DFT results

CuPbH6 [R-3m] by DFT (PBEsol) → density of states within about 0.2 eV of the Fermi level 0.139 states/eV per atom
bcc Sn [Im-3m], at 1.5 GPa by r2SCAN meta-GGA → density of states within about 0.2 eV of the Fermi level 0.540 states/eV per atom, mean Fermi velocity 15.81 10⁵ m/s